Computed values

Formula  System  Method  Remark  Result
surface reaction CH₂C_ads → CHC_ads + H_ads on CoSi(100), Co/Si termination  -  optB88-vdW//rev-vdW-DF2  not checked against measurements  ΔrE for separately adsorbed species 0.62 eV
the reaction CH3I* → CH3* + I* on Ru(0001)  -  rev-vdW-DF2  not checked against measurements  ΔrE for separately adsorbed species -1.96 eV
amorphous HfO₂ film surface with an areal OH density of 6.7/nm²  reaction C4H7O2* + H* → C3H8 + CO2* at a full inhibitor layer of butanoic acid (bound by nPrCOOH + OH* → C4H7O2* + H2O; 5.0 per nm²), 1.19 nm² cell  optB88-vdW//r2SCAN+rVV10  r2SCAN+rVV10 missed its lab check on layers' densities and losses; a product that is written as adsorbed lies loose; one patch of a glass that a learned potential made; other bonds change too  ΔE_rxn (adsorbed products) 1.15 eV; reaction energy after desorption of the gaseous product 1.75 eV; energy required to desorb the gaseous product 0.60 eV
the reaction cyclo[CH(O)CHCH2CH2CHCH]* → chd* + O* on Ir(111)  chd: 1,3-cyclohexadiene  RPBE//rev-vdW-DF2  not checked against measurements  ΔrE for separately adsorbed species -0.51 eV
Hf₂Si₂O₅N₂ glass  reaction Hf-N + HF → Hf-F + H-N of one molecule with one Hf-N bond, at one 2.09 Å bond picked for a low transition state, with the attacked Hf bonded to 3 O and 3 N, and the leaving N to 1 Si and 2 Hf at angles of 111° and 122° to the bond  r2SCAN on r2SCAN+rVV10 geometries  the same calculation in r2SCAN+rVV10 missed its lab check on reaction energies; a learned potential made the glass; other bonds change too; the search is unsure in glasses with a metal; the molecule falls apart with no barrier; the attacked bond doesn't fully break  E(product) − E(empty glass) − E(free molecule) -1.64 eV
SiO₂ glass  reaction Si-O + H2 → Si-H + H-O of one molecule with one Si-O bond, lowest found in a search over such bonds  PBE0-D3(BJ) on r2SCAN+rVV10 geometries  the same calculation in r2SCAN+rVV10 missed its lab check on reaction energies; a learned potential made the glass  E(product) − E(empty glass) − E(free molecule) 0.15 eV
amorphous MoO₃ with 4.1 × 10¹⁴ OH/cm² (model of Mo native oxide)  reaction O-H* + Ru(tmm)(CO)3 → O-Ru(CO)3(tmm·H)* (Ru(tmm)(CO)3 = tricarbonyl(trimethylenemethane)ruthenium), 1.46 nm² cell  ωB97M-V//r2SCAN+rVV10  not checked against measurements; one patch of a glass that a learned potential made  reaction energy with the products still adsorbed, referenced to the separated reactants -1.50 eV
La₂Si₂O₇ glass  reaction La-O + H2O → La-OH + H-O of one molecule with one La-O bond, mean over 3 typical bonds  PBE0-D3(BJ) on r2SCAN+rVV10 geometries  the same calculation in r2SCAN+rVV10 missed its lab check on reaction energies; a learned potential made the glass; the search is unsure in glasses with a metal; many such bonds gave no path; at some sites the attacked bond doesn't fully break  E(product) − E(empty glass) − E(free molecule) -0.14 eV
the reaction CC(O)CHCO* → CHC(C)O* + CO* on Mo(111)  -  rev-vdW-DF2  not checked against measurements  ΔrE for separately adsorbed species -0.12 eV
surface reaction CH₂CHCH_ads → CH₂CCH_ads + H_ads on RhAl(110), Al/Rh termination  -  RPBE//rev-vdW-DF2  not checked against measurements  ΔrE for separately adsorbed species -0.35 eV
decomposition of surface-bound Al(CH₃)₂Cl₂ to surface-bound Al(CH₃)Cl₂ and CH₃ on aluminum-terminated Al₃Ti(110)  -  r2SCAN+rVV10//rev-vdW-DF2  this method puts whole depositions too far uphill  ΔrE for separately adsorbed species -0.37 eV
elementary step CCCHCHO* + * → CCCHCO* + H* on Cu(111)  -  optB88-vdW//rev-vdW-DF2  not checked against measurements  ΔrE for separately adsorbed species 0.96 eV
W(110) with a (2×1) array of threefold-coordinated O adatoms at a coverage of 0.5 ML  reaction H2 → H* + H*, 1.13 nm² cell  r2SCAN+rVV10  not checked against measurements  reaction energy with the products still adsorbed, referenced to the separated reactants -1.09 eV
wurtzite CoO(0001) with 5.7 bridging OH per nm² (a model of cobalt's native oxide)  reaction O-H* + Ru(EtCp)2 → O-Ru(EtCp)* + EtCpH (Ru(EtCp)2 = bis(ethylcyclopentadienyl)ruthenium), 1.40 nm² cell  r2SCAN+rVV10  not checked against measurements  reaction energy with the products still adsorbed, referenced to the separated reactants 0.15 eV; E(separated products) − E(separated reactants) 1.14 eV; energy required to desorb the gaseous product 0.99 eV
amorphous Si3N4 with 4.3 NH2 and 4.3 NH per nm²  reaction [CHO2]* + MoCl5 → Cl* + [CHO2]MoCl4 at a full inhibitor layer of HCOOH (bound by HCOOH + NH2* → CHO2* + NH3; 4.3 per nm²), less one molecule per cell,, 1.16 nm² cell  r2SCAN+rVV10  not checked against measurements; its edge-sharing tetrahedra may be unusually reactive; one patch of a glass that a learned potential made; the separated products may be too high; the slab has a lower form  E(separated products) − E(separated reactants) 0.13 eV
reaction Ni(CH2CHCH2)(Cp)* + H* → Ni(Cp)* + CH3CHCH2* on Ni/Si-terminated NiSi(111)  -  RPBE//rev-vdW-DF2  this method puts whole depositions too far uphill  ΔrE for separately adsorbed species -2.01 eV
hydroxylated monoclinic ZrO2(-111), with 4.5 bridging OH per nm²  reaction O-H* + MoO2Cl2 → O-MoO2Cl* + HCl, 1.33 nm² cell  r2SCAN+rVV10  not checked against measurements  reaction energy with the products still adsorbed, referenced to the separated reactants -2.63 eV; E(separated products) − E(separated reactants) -1.97 eV; energy required to desorb the gaseous product 0.67 eV
MoOCl₄* dissociation to MoCl₄* and O* on the Mo/N termination of β-Mo₂N(001)  -  optB88-vdW//rev-vdW-DF2  this method puts whole depositions too far uphill  ΔrE for separately adsorbed species -0.34 eV
cleavage of fluorine from surface-bound SiHF₂, with SiHF and F both staying adsorbed, on C54-TiSi₂(111) terminated by silicon  -  RPBE//rev-vdW-DF2  not checked against measurements  ΔrE for separately adsorbed species 0.09 eV
cleavage of hydrogen from surface-bound HCHO, with HCO and H both staying adsorbed, on θ-CuAl₂(001) terminated by aluminum  -  RPBE//rev-vdW-DF2  not checked against measurements  ΔrE for separately adsorbed species 0.61 eV
hydrogen-passivated germanium (001) 2×1 surface at −1.5% strain parallel to the surface  reaction H* + H* → H2(g) (recombinative desorption) at the two atoms of one dimer (Ge-H and Ge-H), 2.48 nm² cell  HSE06-D3(BJ)//r2SCAN+rVV10 with a ωB97M-V cluster correction  not checked against measurements  energy change of reaction, final state = separated products 1.50 eV; energy change of reaction up to the adsorbed products 1.40 eV; energy of desorption of the gaseous product 0.09 eV
surface reaction BN(ads) → B(ads) + N(ads) on Rh(111)  -  rev-vdW-DF2  not checked against measurements  ΔrE for separately adsorbed species -0.24 eV
Br-terminated Si(111) with one Br per top-layer Si atom  etch step (*Si)3SiBr + Br(g) → (*Si)2SiBr2 + *Si• (Br• breaking the Si-Si back bond), 1.15 nm² cell  RPBE//r2SCAN+rVV10  not checked against measurements; a ligand bridges two atoms, which the equation doesn't show; its electronic state is in doubt; other bonds change too; the product isn't quite the equation's; without the halogen atom's spin-orbit coupling  product energy with respect to the separated reactants 1.98 eV
surface reaction CH₂NC_ads → CH₂_ads + CN_ads at the Al/Co-terminated (110) surface of CoAl  -  rev-vdW-DF2  not checked against measurements  ΔrE for separately adsorbed species -0.41 eV